Simulation summary

Ir(CH<sub>2</sub>CHCH<sub>2</sub>)(CO)<sub>3</sub>* → Ir(CH<sub>2</sub>CCH<sub>2</sub>)(CO)<sub>3</sub>* + H* on Ir(211) precovered with 2.2 CH<sub>2</sub>CHCH<sub>2</sub>/nm², supercell area of 1.82 nm² | RPBE//rev-vdW-DF2 | energy of the transition state relative to the gas-phase reactant: 0.13 eV | energy of the transition state less that on the clean surface, both relative to the gas: 1.80 eV
*SiH(CH<sub>3</sub>)<sub>3</sub> → *Si(CH<sub>3</sub>)<sub>3</sub> + *H on Mo(110) predosed with bromine to 5.3 atoms nm⁻², supercell area of 1.12 nm² | r²SCAN+rVV10//rev-vdW-DF2 (remark: the same calculation in rev-vdW-DF2 missed its lab check on clean surfaces' barriers; the layer rearranges into a higher form than its reference, and a lower one may exist; any barrier to entering the layer is left out) | energy of the transition state relative to the gas-phase reactant: -0.44 eV
*(CH<sub>3</sub>)<sub>3</sub>CNH<sub>2</sub> → *CH<sub>3</sub>C(CH<sub>2</sub>)(CH<sub>3</sub>)NH<sub>2</sub> + *H on Ru(0001) predosed with chlorine to 5.9 atoms nm⁻², supercell area of 1.02 nm² | rev-vdW-DF2 (remark: this method missed its lab check on clean surfaces' barriers; any barrier to entering the layer is left out) | energy of the transition state relative to the gas-phase reactant: -0.39 eV
the reaction H2O2* → 2 OH* on Rh(111) precovered with 1.9 (Cp) per nm², 1.57 nm² cell | optB88-vdW//rev-vdW-DF2 (remark: the same calculation in rev-vdW-DF2 missed its lab check on clean surfaces' barriers; any barrier to entering the layer is left out) | energy of the transition state relative to the gas-phase reactant: -0.76 eV